Calculated properties

According to ωB97M-V//r²SCAN+rVV10, Ti(OiPr)4 adsorbed on hydroxylated monoclinic HfO2(-111), with 2.3 terminal OH, 2.3 bridging OH and 2.3 H2O per nm² (coverage 0.57 per nm², intact) (remark: not checked against measurements; a bond of the surface opens) has an adsorption energy (negative if bound) of -2.70 eV.